Calculated properties

LDA run on tetragonal TiAl₈ (I4/mmm) finished: density of electronic states g(E) within roughly 0.2 eV on either side of the Fermi level = 0.569 states/eV per atom
r2SCAN+rVV10 run on Mo2CrN (P63/mmc) finished: density of electronic states g(E) within roughly 0.2 eV on either side of the Fermi level = 0.587 states/eV per atom, spin polarization P close to the Fermi level = 50.10 %, largest on-site spin moment = 3.067 μB
r2SCAN run on CaRu2BPb2 (P4/mmm) finished: density of electronic states g(E) within roughly 0.2 eV on either side of the Fermi level = 0.300 states/eV per atom
PBEsol run on Ba2Ag4Sn3Bi (P-4m2) finished: density of electronic states g(E) within roughly 0.2 eV on either side of the Fermi level = 0.441 states/eV per atom
r2SCAN+rVV10 run on trigonal NbMo₂S₃Se₃ (P3m1), [1-100] axis strained by +1%, remaining dimensions unchanged finished: density of electronic states g(E) within roughly 0.2 eV on either side of the Fermi level = 0.306 states/eV per atom
LDA run on tetragonal SrNi₂Ga₂ (I4/mmm) finished: density of electronic states g(E) within roughly 0.2 eV on either side of the Fermi level = 0.709 states/eV per atom
LDA run on monoclinic TiPdZn₆ (C2/m), in the TiPdAu₆ lattice finished: density of electronic states g(E) within roughly 0.2 eV on either side of the Fermi level = 0.691 states/eV per atom
BEEF-vdW run on cubic Pd₇Ag (Fm-3m) finished: density of electronic states g(E) within roughly 0.2 eV on either side of the Fermi level = 1.725 states/eV per atom, Hill shear modulus = 39.76 GPa, isotropic Young's modulus in the Voigt–Reuss–Hill (VRH) scheme = 108.6 GPa, second-order elastic constant C11 = 163.3 GPa, second-order elastic constant C12 = 120.7 GPa, second-order elastic constant C44 = 60.25 GPa
r2SCAN run on tetragonal CsO2 (I4/mmm), +1.2% biaxial strain in the (001) plane (remark: doubtful: the average over energy may be far from the value at the Fermi level itself, and can even change the other way) finished: density of electronic states g(E) within roughly 0.2 eV on either side of the Fermi level = 2.324 states/eV per atom
TASK run on tetragonal Pt₅NiAu₄ (P4/mmm) finished: density of electronic states g(E) within roughly 0.2 eV on either side of the Fermi level = 0.622 states/eV per atom, spin polarization P close to the Fermi level = -24.00 %, largest on-site spin moment = 1.097 μB
WC run on Cu3Ti-type Cu₃Sn, -2.4% [010] uniaxial strain finished: density of electronic states g(E) within roughly 0.2 eV on either side of the Fermi level = 0.265 states/eV per atom
SCAN run on cubic TaZn₇ (Fm-3m), -1.5% [111] uniaxial strain finished: density of electronic states g(E) within roughly 0.2 eV on either side of the Fermi level = 0.242 states/eV per atom